Computed values

DFT (PBEsol) run on LiCuTa2O6 in R32, 1/1 superlattice (remark: doubtful) finished: directionally averaged hole effective mass (harmonic mean) = 3.252 mₑ